Crystal & Symmetry & Method & Bulk modulus [GPa] \\
\hline
BaAg$_{2}$AuZn & I4mm, no. 107 & PET-MAD-S 1.6 (machine-learned potential) & 56 \\
Sr3SSe2 & P-3m1 & PBEsol & 48 \\
Na$_{5}$Ga$_{2}$ & R$\bar{3}$m, no. 166 & PBEsol & 16 \\
Mg$_{3}$Zn$_{3}$SSe$_{2}$Te$_{3}$ & Pm, no. 6 & MACE-MPA-0 (machine-learned potential) & 45 \\
HfPtPd$_{2}$ & P4/mmm, no. 123 & PBEsol & 222 \\
SrSnH6 & Fm-3m & PBEsol & 26 \\
Pd$_{2}$CoAu & P4/mmm, no. 123 & PET-OMat-S (machine-learned potential) & 157 \\
NaPtO6I & P312 & PBEsol & 62 \\
ordered Mg$_{0.25}$Cd$_{0.5}$Zn$_{0.25}$Se & P$\bar{4}$2m, no. 111 & PET-OMat-S (machine-learned potential) & 47 \\
HfZrCSb & P6$_{3}$mc, no. 186 & PBEsol & 149 \\
Mg$_{3}$AgGa$_{2}$Al$_{3}$ & P$\bar{6}$2m, no. 189 & SevenNet-0 (machine-learned potential) & 61 \\
MgPt$_{6}$Sn & P4/mmm, no. 123 & MACE-MPA-0 (machine-learned potential) & 186 \\
GeSn$_{4}$C & Cm, no. 8 & HSE06 & 64 \\
ordered ZnS$_{0.25}$Se$_{0.5}$Te$_{0.25}$ & I$\bar{4}$2m, no. 121 & PET-MAD-S 1.6+D3(BJ) (machine-learned potential) & 62 \\
Mg$_{3}$SeTe$_{2}$ & I$\bar{4}$m2, no. 119 & PET-MAD-S 1.6+D3(BJ) (machine-learned potential) & 40 \\
V$_{2}$CGa & R$\bar{3}$m, no. 166 & SevenNet-0 (machine-learned potential) & 167 \\
TaW$_{2}$Ti & Imm2, no. 44 & EAM (force field) & 207 \\
BaMgAl & I4/mmm, no. 139 & HSEsol & 27 \\
B$_{3}$N$_{2}$P & I$\bar{4}$m2, no. 119 & PBEsol & 274 \\
Ca2Mn2Rh2AsP3 & C2 & PET-OMat-S (machine-learned potential) & 77 \\
Bi2In2S3O3 & P1 & MACE-MPA-0 (machine-learned potential) & 67 \\
ordered Zn$_{0.5}$Cd$_{0.5}$AlI$_{4}$ & P1, no. 1 & rVV10 & 13 \\
TiSn$_{3}$Te$_{3}$S$_{5}$ & Pm, no. 6 & rVV10 & 28 \\
NbAsP & P4/nmm & PET-OMat-S (machine-learned potential) & 146 \\